Relaxed structures from a DFT study of the W vacancy on Si/W-terminated C11b WSi2(110)

They can include metastable forms and reference structures, such as a clean host or a free molecule. Learned potentials proposed many of the starting structures, and made any amorphous part.

A slab (Si90W44), relaxed in r2SCAN with the first 54 atoms held:
134
Lattice="13.5435 0 0 6.6902 11.7757 0 0 0 24" pbc="T T F"
W 0 0 6.5
W 4.514 0 6.5
W 9.029 0 6.5
Si 2.258 1.314 6.5
Si 6.773 1.314 6.5
Si 11.287 1.314 6.5
Si 4.486 2.611 6.5
Si 9.001 2.611 6.5
Si 13.515 2.611 6.5
W 2.23 3.925 6.5
W 6.745 3.925 6.5
W 11.259 3.925 6.5
Si 4.489 5.24 6.5
Si 9.003 5.24 6.5
Si 13.517 5.24 6.5
Si 6.716 6.536 6.5
Si 11.231 6.536 6.5
Si 15.745 6.536 6.5
W 4.46 7.851 6.5
W 8.975 7.851 6.5
W 13.489 7.851 6.5
Si 6.718 9.165 6.5
Si 11.233 9.165 6.5
Si 15.747 9.165 6.5
Si 8.946 10.461 6.5
Si 13.461 10.461 6.5
Si 17.975 10.461 6.5
Si 1.114 0.648 8.771
Si 5.628 0.648 8.771
Si 10.143 0.648 8.771
W 3.372 1.963 8.771
W 7.887 1.963 8.771
W 12.401 1.963 8.771
Si 5.631 3.277 8.771
Si 10.145 3.277 8.771
Si 14.66 3.277 8.771
Si 3.344 4.573 8.771
Si 7.859 4.573 8.771
Si 12.373 4.573 8.771
W 5.602 5.888 8.771
W 10.117 5.888 8.771
W 14.631 5.888 8.771
Si 7.861 7.202 8.771
Si 12.375 7.202 8.771
Si 16.89 7.202 8.771
Si 5.574 8.499 8.771
Si 10.089 8.499 8.771
Si 14.603 8.499 8.771
W 7.832 9.813 8.771
W 12.347 9.813 8.771
W 16.861 9.813 8.771
Si 10.091 11.127 8.771
Si 14.605 11.127 8.771
Si 19.12 11.127 8.771
W 4.514 0.002 11.024
W 9.035 0.003 11.028
W 13.536 0.007 11.027
Si 2.26 1.314 11.023
Si 6.764 1.31 11.039
Si 11.283 1.311 11.047
Si 4.493 2.615 11.04
Si 9.008 2.615 11.035
Si 13.519 2.616 11.043
W 6.744 3.924 11.019
W 11.264 3.916 11.029
W 15.77 3.924 11.027
Si 4.481 5.237 11.042
Si 8.993 5.239 11.037
Si 13.51 5.239 11.033
Si 11.234 6.54 11.037
Si 15.754 6.544 11.042
W 4.468 7.855 11.043
W 8.971 7.852 11.032
W 13.49 7.853 11.022
Si 11.226 9.162 11.037
Si 15.745 9.163 11.047
Si 13.47 10.467 11.041
Si 17.977 10.458 11.041
Si 6.723 6.541 11.053
Si 6.715 9.153 11.056
Si 8.948 10.459 11.067
Si 1.151 0.656 13.238
Si 5.628 0.648 13.323
Si 10.15 0.657 13.325
W 12.42 1.94 13.325
W 3.358 1.963 13.278
W 7.882 1.958 13.27
Si 5.618 3.265 13.316
Si 10.135 3.285 13.316
Si 14.652 3.292 13.316
Si 3.342 4.577 13.333
Si 7.857 4.575 13.313
Si 12.367 4.588 13.314
W 5.596 5.858 13.277
W 10.112 5.891 13.255
W 14.63 5.896 13.264
Si 12.37 7.203 13.315
Si 16.896 7.2 13.339
Si 10.096 8.492 13.334
Si 14.617 8.51 13.323
W 7.859 9.832 13.269
W 12.361 9.816 13.269
W 16.869 9.828 13.296
Si 10.087 11.11 13.338
Si 14.609 11.131 13.331
Si 19.116 11.079 13.277
Si 7.835 7.21 13.364
Si 5.604 8.491 13.42
Si 13.498 0.116 15.334
W 6.733 3.898 15.433
W 11.228 3.978 15.443
W 13.493 7.872 15.435
W 9.07 0.025 15.463
W 15.731 3.926 15.461
W 4.448 7.802 15.495
W 8.976 7.802 15.472
W 11.169 11.756 15.457
Si 6.797 1.303 15.611
Si 2.352 1.376 15.622
Si 11.159 1.487 15.634
Si 4.475 2.608 15.627
Si 8.938 2.634 15.614
Si 13.428 2.836 15.624
Si 4.516 5.222 15.627
Si 8.977 5.238 15.58
Si 13.526 5.331 15.619
Si 15.749 6.533 15.585
Si 11.177 6.556 15.587
Si 11.287 9.151 15.603
Si 15.734 9.175 15.627
Si 13.441 10.479 15.603
Si 6.69 6.498 15.653
Si 9.077 10.27 15.678
Si 17.886 10.313 15.735

A slab (Si90W44), relaxed in r2SCAN with the first 54 atoms held:
134
Lattice="13.5435 0 0 6.6902 11.7757 0 0 0 24" pbc="T T F"
W 0 0 6.5
W 4.514 0 6.5
W 9.029 0 6.5
Si 2.258 1.314 6.5
Si 6.773 1.314 6.5
Si 11.287 1.314 6.5
Si 4.486 2.611 6.5
Si 9.001 2.611 6.5
Si 13.515 2.611 6.5
W 2.23 3.925 6.5
W 6.745 3.925 6.5
W 11.259 3.925 6.5
Si 4.489 5.24 6.5
Si 9.003 5.24 6.5
Si 13.517 5.24 6.5
Si 6.716 6.536 6.5
Si 11.231 6.536 6.5
Si 15.745 6.536 6.5
W 4.46 7.851 6.5
W 8.975 7.851 6.5
W 13.489 7.851 6.5
Si 6.718 9.165 6.5
Si 11.233 9.165 6.5
Si 15.747 9.165 6.5
Si 8.946 10.461 6.5
Si 13.461 10.461 6.5
Si 17.975 10.461 6.5
Si 1.114 0.648 8.771
Si 5.628 0.648 8.771
Si 10.143 0.648 8.771
W 3.372 1.963 8.771
W 7.887 1.963 8.771
W 12.401 1.963 8.771
Si 5.631 3.277 8.771
Si 10.145 3.277 8.771
Si 14.66 3.277 8.771
Si 3.344 4.573 8.771
Si 7.859 4.573 8.771
Si 12.373 4.573 8.771
W 5.602 5.888 8.771
W 10.117 5.888 8.771
W 14.631 5.888 8.771
Si 7.861 7.202 8.771
Si 12.375 7.202 8.771
Si 16.89 7.202 8.771
Si 5.574 8.499 8.771
Si 10.089 8.499 8.771
Si 14.603 8.499 8.771
W 7.832 9.813 8.771
W 12.347 9.813 8.771
W 16.861 9.813 8.771
Si 10.091 11.127 8.771
Si 14.605 11.127 8.771
Si 19.12 11.127 8.771
W 0 0 11.016
W 4.513 0.002 11.028
Si 6.766 1.312 11.039
Si 11.287 1.302 11.039
Si 4.488 2.612 11.04
Si 9.007 2.614 11.037
Si 13.526 2.606 11.039
W 2.231 3.923 11.028
W 6.743 3.924 11.028
W 11.265 3.916 11.033
Si 4.483 5.235 11.039
Si 9 5.238 11.042
Si 13.512 5.236 11.037
Si 6.722 6.54 11.037
Si 11.234 6.538 11.042
Si 15.75 6.541 11.039
W 8.969 7.86 11.033
W 13.491 7.851 11.028
W 18.002 7.852 11.028
Si 6.708 9.17 11.039
Si 11.227 9.162 11.037
Si 15.746 9.164 11.04
Si 8.947 10.473 11.039
Si 13.468 10.463 11.039
W 15.72 11.774 11.028
Si 2.244 1.306 11.066
Si 17.99 10.47 11.066
Si 5.63 0.646 13.325
Si 10.136 0.653 13.304
W 3.353 1.951 13.306
W 7.878 1.964 13.274
W 12.406 1.954 13.284
Si 5.623 3.272 13.327
Si 10.138 3.284 13.332
Si 14.659 3.286 13.304
Si 3.343 4.576 13.326
Si 7.856 4.572 13.322
Si 12.37 4.583 13.332
W 5.599 5.879 13.274
W 10.117 5.888 13.267
W 14.634 5.896 13.274
Si 7.864 7.192 13.332
Si 12.378 7.204 13.322
Si 16.891 7.199 13.326
Si 5.575 8.49 13.304
Si 10.096 8.491 13.332
Si 14.611 8.503 13.327
W 7.828 9.821 13.284
W 12.356 9.811 13.273
W 16.881 9.824 13.307
Si 10.098 11.122 13.304
Si 14.603 11.13 13.325
Si 1.086 0.632 13.395
Si 19.148 11.144 13.395
W 9.018 0.017 15.456
Si 11.202 1.391 15.531
Si 13.491 2.723 15.531
W 6.737 3.921 15.452
W 11.261 3.921 15.468
W 15.764 3.942 15.456
W 4.47 7.834 15.456
W 8.972 7.855 15.468
W 13.496 7.855 15.452
Si 6.743 9.053 15.531
Si 9.032 10.385 15.531
W 11.215 11.759 15.456
Si 6.797 1.322 15.603
Si 2.333 1.358 15.632
Si 8.952 2.599 15.637
Si 4.507 5.257 15.603
Si 9.027 5.253 15.604
Si 13.552 5.277 15.637
Si 6.682 6.499 15.637
Si 11.207 6.522 15.604
Si 15.726 6.519 15.603
Si 11.282 9.176 15.637
Si 17.899 10.418 15.632
Si 13.436 10.454 15.603
Si 4.456 2.593 15.654
Si 15.777 9.182 15.654

A slab (Si90W44), relaxed in r2SCAN with the first 54 atoms held:
134
Lattice="13.5435 0 0 6.6902 11.7757 0 0 0 24" pbc="T T F"
W 0 0 6.5
W 4.514 0 6.5
W 9.029 0 6.5
Si 2.258 1.314 6.5
Si 6.773 1.314 6.5
Si 11.287 1.314 6.5
Si 4.486 2.611 6.5
Si 9.001 2.611 6.5
Si 13.515 2.611 6.5
W 2.23 3.925 6.5
W 6.745 3.925 6.5
W 11.259 3.925 6.5
Si 4.489 5.24 6.5
Si 9.003 5.24 6.5
Si 13.517 5.24 6.5
Si 6.716 6.536 6.5
Si 11.231 6.536 6.5
Si 15.745 6.536 6.5
W 4.46 7.851 6.5
W 8.975 7.851 6.5
W 13.489 7.851 6.5
Si 6.718 9.165 6.5
Si 11.233 9.165 6.5
Si 15.747 9.165 6.5
Si 8.946 10.461 6.5
Si 13.461 10.461 6.5
Si 17.975 10.461 6.5
Si 1.114 0.648 8.771
Si 5.628 0.648 8.771
Si 10.143 0.648 8.771
W 3.372 1.963 8.771
W 7.887 1.963 8.771
W 12.401 1.963 8.771
Si 5.631 3.277 8.771
Si 10.145 3.277 8.771
Si 14.66 3.277 8.771
Si 3.344 4.573 8.771
Si 7.859 4.573 8.771
Si 12.373 4.573 8.771
W 5.602 5.888 8.771
W 10.117 5.888 8.771
W 14.631 5.888 8.771
Si 7.861 7.202 8.771
Si 12.375 7.202 8.771
Si 16.89 7.202 8.771
Si 5.574 8.499 8.771
Si 10.089 8.499 8.771
Si 14.603 8.499 8.771
W 7.832 9.813 8.771
W 12.347 9.813 8.771
W 16.861 9.813 8.771
Si 10.091 11.127 8.771
Si 14.605 11.127 8.771
Si 19.12 11.127 8.771
W 0.005 0.003 11.035
W 9.034 0.001 11.027
Si 2.264 1.318 11.028
Si 6.76 1.312 11.041
Si 11.285 1.313 11.047
Si 9.006 2.617 11.034
W 6.747 3.927 11.019
W 11.266 3.916 11.032
W 15.766 3.929 11.031
Si 4.48 5.229 11.041
Si 8.999 5.237 11.038
Si 13.514 5.233 11.042
Si 6.724 6.538 11.034
Si 11.238 6.54 11.039
Si 15.752 6.541 11.04
W 4.463 7.854 11.027
W 8.97 7.861 11.033
W 13.49 7.851 11.018
Si 6.717 9.163 11.048
Si 11.226 9.165 11.042
Si 15.738 9.159 11.04
Si 13.468 10.465 11.04
Si 17.972 10.459 11.026
W 11.204 11.768 11.031
Si 4.488 2.612 11.066
Si 13.525 2.621 11.06
Si 8.96 10.465 11.06
Si 1.155 0.672 13.248
Si 19.091 11.111 13.246
Si 5.629 0.649 13.336
Si 10.134 0.66 13.323
W 12.411 1.932 13.319
W 3.394 1.975 13.253
W 7.89 1.964 13.261
Si 5.619 3.27 13.337
Si 10.14 3.281 13.321
Si 3.345 4.574 13.336
Si 7.863 4.576 13.316
Si 12.383 4.575 13.326
W 5.605 5.89 13.262
W 10.118 5.889 13.263
W 14.636 5.893 13.268
Si 7.862 7.195 13.321
Si 12.372 7.2 13.314
Si 16.888 7.195 13.323
Si 5.58 8.485 13.322
Si 10.095 8.507 13.326
Si 14.606 8.501 13.319
W 7.81 9.837 13.319
W 12.354 9.815 13.268
W 16.869 9.818 13.281
Si 14.598 11.13 13.323
Si 14.673 3.248 13.397
Si 10.072 11.153 13.398
W 6.729 3.916 15.441
W 13.492 7.852 15.438
Si 20.166 11.738 15.362
W 9.036 0.013 15.456
W 11.262 3.932 15.451
W 15.75 3.959 15.499
W 8.982 7.849 15.451
W 4.475 7.851 15.456
W 11.222 11.739 15.498
Si 6.759 1.328 15.589
Si 11.089 1.484 15.648
Si 4.399 2.56 15.635
Si 8.911 2.625 15.614
Si 4.493 5.221 15.589
Si 9.034 5.257 15.604
Si 13.508 5.278 15.605
Si 6.684 6.45 15.615
Si 11.214 6.526 15.599
Si 15.735 6.507 15.593
Si 6.769 8.907 15.648
Si 11.263 9.138 15.605
Si 15.74 9.161 15.626
Si 17.895 10.415 15.589
Si 13.431 10.467 15.593
Si 13.525 2.707 15.753
Si 9.037 10.421 15.755

A slab (Si90W44), relaxed in r2SCAN with the first 54 atoms held:
134
Lattice="13.5435 0 0 6.6902 11.7757 0 0 0 24" pbc="T T F"
W 0 0 6.5
W 4.514 0 6.5
W 9.029 0 6.5
Si 2.258 1.314 6.5
Si 6.773 1.314 6.5
Si 11.287 1.314 6.5
Si 4.486 2.611 6.5
Si 9.001 2.611 6.5
Si 13.515 2.611 6.5
W 2.23 3.925 6.5
W 6.745 3.925 6.5
W 11.259 3.925 6.5
Si 4.489 5.24 6.5
Si 9.003 5.24 6.5
Si 13.517 5.24 6.5
Si 6.716 6.536 6.5
Si 11.231 6.536 6.5
Si 15.745 6.536 6.5
W 4.46 7.851 6.5
W 8.975 7.851 6.5
W 13.489 7.851 6.5
Si 6.718 9.165 6.5
Si 11.233 9.165 6.5
Si 15.747 9.165 6.5
Si 8.946 10.461 6.5
Si 13.461 10.461 6.5
Si 17.975 10.461 6.5
Si 1.114 0.648 8.771
Si 5.628 0.648 8.771
Si 10.143 0.648 8.771
W 3.372 1.963 8.771
W 7.887 1.963 8.771
W 12.401 1.963 8.771
Si 5.631 3.277 8.771
Si 10.145 3.277 8.771
Si 14.66 3.277 8.771
Si 3.344 4.573 8.771
Si 7.859 4.573 8.771
Si 12.373 4.573 8.771
W 5.602 5.888 8.771
W 10.117 5.888 8.771
W 14.631 5.888 8.771
Si 7.861 7.202 8.771
Si 12.375 7.202 8.771
Si 16.89 7.202 8.771
Si 5.574 8.499 8.771
Si 10.089 8.499 8.771
Si 14.603 8.499 8.771
W 7.832 9.813 8.771
W 12.347 9.813 8.771
W 16.861 9.813 8.771
Si 10.091 11.127 8.771
Si 14.605 11.127 8.771
Si 19.12 11.127 8.771
W 4.516 0.005 11.022
Si 2.258 1.317 11.028
Si 6.766 1.313 11.049
Si 4.488 2.616 11.038
Si 9.001 2.612 11.04
Si 13.517 2.616 11.044
W 6.736 3.927 11.02
W 11.263 3.918 11.031
W 15.761 3.928 11.026
Si 4.466 5.236 11.026
Si 8.994 5.231 11.025
Si 13.513 5.245 11.032
Si 6.72 6.537 11.012
Si 11.24 6.542 11.031
W 8.977 7.847 11.012
W 4.465 7.862 11.031
W 13.495 7.859 11.031
Si 6.704 9.15 11.042
Si 11.23 9.165 11.037
Si 8.957 10.465 11.012
Si 13.469 10.469 11.047
W 20.221 11.773 11.046
Si 11.283 1.31 11.06
Si 15.758 6.554 11.061
Si 15.758 9.167 11.082
Si 17.983 10.452 11.077
W 15.736 11.765 11.066
Si 1.145 0.665 13.249
W 5.583 5.847 13.224
W 10.117 5.889 13.241
W 7.873 9.791 13.214
Si 5.607 0.648 13.342
W 3.348 1.963 13.279
W 7.866 1.974 13.275
W 12.415 1.979 13.334
Si 5.616 3.262 13.327
Si 10.131 3.29 13.312
Si 14.646 3.306 13.333
Si 3.338 4.581 13.312
Si 7.856 4.574 13.318
Si 12.375 4.609 13.304
W 14.634 5.92 13.278
Si 7.856 7.135 13.27
Si 12.355 7.215 13.314
Si 10.078 8.489 13.325
Si 14.598 8.527 13.331
W 12.336 9.82 13.286
Si 10.069 11.107 13.307
Si 10.151 0.674 13.375
Si 16.886 7.202 13.401
Si 5.555 8.378 13.351
W 16.892 9.812 13.399
Si 14.596 11.15 13.359
Si 19.127 11.159 13.358
W 6.729 3.971 15.439
W 11.233 4.016 15.424
W 8.831 7.797 15.414
W 6.384 9.655 15.352
W 9.011 0.115 15.494
Si 13.454 0.411 15.471
W 15.752 3.949 15.463
Si 6.304 7.034 15.46
W 13.43 7.902 15.453
W 11.088 11.754 15.457
Si 2.284 1.405 15.619
Si 6.747 1.383 15.614
Si 4.447 2.623 15.614
Si 8.939 2.685 15.617
Si 4.542 5.237 15.593
Si 8.998 5.245 15.6
Si 13.483 5.359 15.611
Si 15.626 6.513 15.634
Si 11.101 6.588 15.592
Si 11.175 9.15 15.603
Si 15.55 9.26 15.631
Si 13.343 10.524 15.626
Si 11.196 1.526 15.7
Si 13.433 2.89 15.716
Si 8.909 10.268 15.671
Si 17.593 10.285 16.036

A slab (Si90W44), relaxed in r2SCAN with the first 54 atoms held:
134
Lattice="13.5435 0 0 6.6902 11.7757 0 0 0 24" pbc="T T F"
W 0 0 6.5
W 4.514 0 6.5
W 9.029 0 6.5
Si 2.258 1.314 6.5
Si 6.773 1.314 6.5
Si 11.287 1.314 6.5
Si 4.486 2.611 6.5
Si 9.001 2.611 6.5
Si 13.515 2.611 6.5
W 2.23 3.925 6.5
W 6.745 3.925 6.5
W 11.259 3.925 6.5
Si 4.489 5.24 6.5
Si 9.003 5.24 6.5
Si 13.517 5.24 6.5
Si 6.716 6.536 6.5
Si 11.231 6.536 6.5
Si 15.745 6.536 6.5
W 4.46 7.851 6.5
W 8.975 7.851 6.5
W 13.489 7.851 6.5
Si 6.718 9.165 6.5
Si 11.233 9.165 6.5
Si 15.747 9.165 6.5
Si 8.946 10.461 6.5
Si 13.461 10.461 6.5
Si 17.975 10.461 6.5
Si 1.114 0.648 8.771
Si 5.628 0.648 8.771
Si 10.143 0.648 8.771
W 3.372 1.963 8.771
W 7.887 1.963 8.771
W 12.401 1.963 8.771
Si 5.631 3.277 8.771
Si 10.145 3.277 8.771
Si 14.66 3.277 8.771
Si 3.344 4.573 8.771
Si 7.859 4.573 8.771
Si 12.373 4.573 8.771
W 5.602 5.888 8.771
W 10.117 5.888 8.771
W 14.631 5.888 8.771
Si 7.861 7.202 8.771
Si 12.375 7.202 8.771
Si 16.89 7.202 8.771
Si 5.574 8.499 8.771
Si 10.089 8.499 8.771
Si 14.603 8.499 8.771
W 7.832 9.813 8.771
W 12.347 9.813 8.771
W 16.861 9.813 8.771
Si 10.091 11.127 8.771
Si 14.605 11.127 8.771
Si 19.12 11.127 8.771
W 0.004 0 11.03
W 9.034 0.008 11.03
Si 2.256 1.311 11.011
Si 6.772 1.313 11.034
Si 4.505 2.609 10.998
Si 9.006 2.619 11.04
W 6.741 3.931 11.023
Si 4.487 5.243 11.032
Si 8.995 5.238 11.043
Si 6.718 6.539 11.039
Si 11.233 6.534 11.041
W 13.495 7.841 11.034
W 8.964 7.858 11.027
W 17.997 7.856 11.038
Si 6.707 9.157 11.037
Si 11.229 9.153 11.026
Si 15.741 9.167 11.04
Si 8.951 10.453 11.025
Si 13.472 10.465 11.032
Si 17.968 10.47 11.027
W 11.202 11.773 11.017
Si 11.293 1.325 11.077
Si 13.517 2.617 11.073
W 2.224 3.913 11.059
W 11.27 3.92 11.059
Si 13.511 5.239 11.068
Si 15.745 6.538 11.052
Si 1.15 0.593 13.21
W 3.381 1.928 13.241
W 12.353 9.816 13.245
Si 5.634 0.633 13.313
Si 10.138 0.69 13.344
W 7.863 1.972 13.274
W 12.415 1.966 13.342
Si 5.603 3.256 13.307
Si 3.369 4.595 13.264
Si 7.837 4.576 13.334
W 5.578 5.892 13.278
W 10.097 5.89 13.269
W 14.642 5.904 13.348
Si 7.846 7.188 13.318
Si 12.361 7.206 13.319
Si 16.875 7.236 13.347
Si 5.57 8.502 13.337
Si 10.09 8.489 13.308
Si 14.605 8.533 13.317
W 7.803 9.82 13.305
W 16.873 9.849 13.287
Si 10.099 11.076 13.29
Si 14.596 11.142 13.316
Si 19.081 11.137 13.263
Si 10.129 3.291 13.354
Si 14.606 3.329 13.389
Si 12.378 4.584 13.407
W 1.904 1.809 15.282
W 6.625 3.9 15.444
W 8.965 7.839 15.432
W 13.466 7.923 15.431
Si 6.752 11.58 15.378
W 11.134 11.727 15.419
W 9.02 0.066 15.453
W 11.224 4.021 15.515
Si 15.694 4.335 15.475
W 17.993 7.897 15.475
Si 6.739 1.304 15.605
Si 8.861 2.668 15.636
Si 4.511 5.338 15.627
Si 9 5.254 15.603
Si 6.693 6.499 15.621
Si 11.179 6.599 15.604
Si 11.255 9.165 15.605
Si 15.708 9.273 15.633
Si 9.055 10.357 15.602
Si 13.388 10.507 15.604
Si 11.055 1.569 15.69
Si 4.46 2.436 15.688
Si 13.399 5.42 15.74
Si 15.667 6.797 15.735
Si 6.781 9.022 15.713
Si 17.855 10.446 15.658

A slab (Si90W44), relaxed in r2SCAN with the first 54 atoms held:
134
Lattice="13.5435 0 0 6.6902 11.7757 0 0 0 24" pbc="T T F"
W 0 0 6.5
W 4.514 0 6.5
W 9.029 0 6.5
Si 2.258 1.314 6.5
Si 6.773 1.314 6.5
Si 11.287 1.314 6.5
Si 4.486 2.611 6.5
Si 9.001 2.611 6.5
Si 13.515 2.611 6.5
W 2.23 3.925 6.5
W 6.745 3.925 6.5
W 11.259 3.925 6.5
Si 4.489 5.24 6.5
Si 9.003 5.24 6.5
Si 13.517 5.24 6.5
Si 6.716 6.536 6.5
Si 11.231 6.536 6.5
Si 15.745 6.536 6.5
W 4.46 7.851 6.5
W 8.975 7.851 6.5
W 13.489 7.851 6.5
Si 6.718 9.165 6.5
Si 11.233 9.165 6.5
Si 15.747 9.165 6.5
Si 8.946 10.461 6.5
Si 13.461 10.461 6.5
Si 17.975 10.461 6.5
Si 1.114 0.648 8.771
Si 5.628 0.648 8.771
Si 10.143 0.648 8.771
W 3.372 1.963 8.771
W 7.887 1.963 8.771
W 12.401 1.963 8.771
Si 5.631 3.277 8.771
Si 10.145 3.277 8.771
Si 14.66 3.277 8.771
Si 3.344 4.573 8.771
Si 7.859 4.573 8.771
Si 12.373 4.573 8.771
W 5.602 5.888 8.771
W 10.117 5.888 8.771
W 14.631 5.888 8.771
Si 7.861 7.202 8.771
Si 12.375 7.202 8.771
Si 16.89 7.202 8.771
Si 5.574 8.499 8.771
Si 10.089 8.499 8.771
Si 14.603 8.499 8.771
W 7.832 9.813 8.771
W 12.347 9.813 8.771
W 16.861 9.813 8.771
Si 10.091 11.127 8.771
Si 14.605 11.127 8.771
Si 19.12 11.127 8.771
Si 6.767 1.306 11.04
Si 11.269 1.317 10.999
Si 9.002 2.613 11.034
Si 13.518 2.614 11.011
W 6.739 3.918 11.03
W 11.262 3.928 11.017
W 15.77 3.926 11.03
Si 4.496 5.232 11.027
Si 8.992 5.237 11.032
Si 13.513 5.248 11.025
Si 6.723 6.534 11.04
Si 11.235 6.548 11.026
Si 15.757 6.544 11.037
W 4.466 7.846 11.038
W 13.5 7.843 11.027
W 8.968 7.86 11.034
Si 11.231 9.167 11.041
Si 15.745 9.162 11.039
Si 13.468 10.463 11.043
Si 17.976 10.459 11.032
W 15.723 11.771 11.023
W 0.006 0.012 11.059
W 4.503 0.005 11.059
Si 2.257 1.309 11.074
Si 4.481 2.6 11.077
Si 6.718 9.163 11.052
Si 8.953 10.462 11.068
W 12.392 1.998 13.242
Si 14.623 3.333 13.21
W 10.111 5.886 13.245
Si 10.17 0.67 13.307
W 3.359 1.96 13.342
W 7.91 1.954 13.274
Si 5.635 3.236 13.344
Si 10.14 3.293 13.313
Si 3.383 4.565 13.263
Si 7.867 4.56 13.316
Si 12.365 4.626 13.29
W 5.591 5.852 13.286
W 14.661 5.882 13.305
Si 7.858 7.169 13.317
Si 12.374 7.213 13.309
Si 16.894 7.2 13.337
Si 5.588 8.466 13.346
Si 10.103 8.496 13.319
Si 14.618 8.513 13.318
W 7.821 9.798 13.348
W 12.367 9.812 13.269
W 16.886 9.81 13.278
Si 14.626 11.126 13.335
Si 19.095 11.106 13.264
Si 1.168 0.597 13.389
Si 5.644 0.635 13.354
Si 10.085 11.118 13.407
W 13.871 2.116 15.281
W 9.148 0.026 15.445
W 11.329 3.976 15.419
Si 15.712 4.122 15.378
W 8.998 7.78 15.431
W 13.498 7.864 15.432
W 6.753 3.861 15.453
W 4.47 7.806 15.474
Si 6.768 11.367 15.473
W 11.239 11.682 15.515
Si 6.911 1.259 15.635
Si 9.034 2.623 15.605
Si 9.076 5.195 15.604
Si 13.408 5.346 15.602
Si 6.756 6.43 15.633
Si 11.209 6.537 15.605
Si 11.284 9.104 15.604
Si 15.77 9.204 15.621
Si 13.463 10.449 15.603
Si 17.951 10.364 15.627
Si 11.313 1.492 15.688
Si 4.718 2.359 15.688
Si 4.609 5.256 15.658
Si 15.682 6.68 15.713
Si 6.797 8.906 15.735
Si 9.064 10.283 15.74

A slab (Si90W44), relaxed in r2SCAN with the first 54 atoms held:
134
Lattice="13.5435 0 0 6.6902 11.7757 0 0 0 24" pbc="T T F"
W 0 0 6.5
W 4.514 0 6.5
W 9.029 0 6.5
Si 2.258 1.314 6.5
Si 6.773 1.314 6.5
Si 11.287 1.314 6.5
Si 4.486 2.611 6.5
Si 9.001 2.611 6.5
Si 13.515 2.611 6.5
W 2.23 3.925 6.5
W 6.745 3.925 6.5
W 11.259 3.925 6.5
Si 4.489 5.24 6.5
Si 9.003 5.24 6.5
Si 13.517 5.24 6.5
Si 6.716 6.536 6.5
Si 11.231 6.536 6.5
Si 15.745 6.536 6.5
W 4.46 7.851 6.5
W 8.975 7.851 6.5
W 13.489 7.851 6.5
Si 6.718 9.165 6.5
Si 11.233 9.165 6.5
Si 15.747 9.165 6.5
Si 8.946 10.461 6.5
Si 13.461 10.461 6.5
Si 17.975 10.461 6.5
Si 1.114 0.648 8.771
Si 5.628 0.648 8.771
Si 10.143 0.648 8.771
W 3.372 1.963 8.771
W 7.887 1.963 8.771
W 12.401 1.963 8.771
Si 5.631 3.277 8.771
Si 10.145 3.277 8.771
Si 14.66 3.277 8.771
Si 3.344 4.573 8.771
Si 7.859 4.573 8.771
Si 12.373 4.573 8.771
W 5.602 5.888 8.771
W 10.117 5.888 8.771
W 14.631 5.888 8.771
Si 7.861 7.202 8.771
Si 12.375 7.202 8.771
Si 16.89 7.202 8.771
Si 5.574 8.499 8.771
Si 10.089 8.499 8.771
Si 14.603 8.499 8.771
W 7.832 9.813 8.771
W 12.347 9.813 8.771
W 16.861 9.813 8.771
Si 10.091 11.127 8.771
Si 14.605 11.127 8.771
Si 19.12 11.127 8.771
W 4.52 0.003 11.021
W 9.036 0.006 11.041
Si 2.258 1.315 11.032
Si 6.767 1.31 11.041
Si 4.49 2.615 11.036
Si 9.004 2.615 11.036
W 6.74 3.923 11.018
W 11.259 3.925 11.044
W 15.767 3.923 11.032
Si 4.484 5.235 11.038
Si 8.989 5.244 11.029
Si 13.509 5.241 11.031
Si 15.749 6.542 11.031
Si 11.23 6.556 11.027
W 4.46 7.85 11.03
W 8.971 7.852 11.007
W 13.49 7.858 11.017
Si 6.706 9.144 11.022
Si 8.97 10.458 11.013
Si 13.469 10.468 11.038
Si 11.285 1.312 11.065
Si 13.514 2.61 11.054
Si 6.729 6.538 11.06
Si 11.223 9.162 11.057
Si 15.746 9.171 11.056
Si 17.98 10.46 11.067
W 6.686 11.764 11.061
W 10.109 5.91 13.248
W 7.858 9.793 13.217
Si 5.619 0.647 13.332
Si 1.15 0.665 13.271
W 3.363 1.971 13.278
W 7.869 1.966 13.273
Si 5.617 3.264 13.318
Si 10.126 3.288 13.323
Si 14.647 3.298 13.333
Si 3.34 4.582 13.336
Si 7.851 4.569 13.283
Si 12.37 4.598 13.32
W 5.616 5.878 13.29
W 14.635 5.9 13.262
Si 12.381 7.209 13.277
Si 16.869 7.2 13.317
Si 5.571 8.438 13.312
Si 14.609 8.511 13.309
W 12.339 9.812 13.294
W 16.843 9.821 13.303
Si 10.077 11.119 13.311
Si 14.604 11.141 13.346
Si 10.144 0.659 13.361
W 12.411 1.959 13.352
Si 7.889 7.196 13.417
Si 10.076 8.489 13.382
Si 19.102 11.131 13.398
W 6.726 3.929 15.432
W 11.19 4.046 15.448
W 4.458 7.784 15.448
W 13.484 7.88 15.425
W 6.55 9.697 15.426
W 11.143 11.761 15.448
W 9.051 0.053 15.492
Si 13.51 0.423 15.488
W 15.731 3.934 15.459
Si 8.943 5.216 15.495
Si 11.281 6.552 15.511
Si 6.765 1.33 15.603
Si 2.333 1.374 15.629
Si 4.465 2.612 15.612
Si 8.925 2.654 15.625
Si 4.51 5.236 15.644
Si 13.53 5.355 15.618
Si 15.728 6.533 15.624
Si 6.687 6.628 15.602
Si 15.706 9.113 15.611
Si 11.28 9.171 15.592
Si 9.038 10.12 15.578
Si 13.43 10.502 15.621
Si 11.176 1.548 15.718
Si 13.385 2.885 15.746
Si 17.707 10.289 15.953
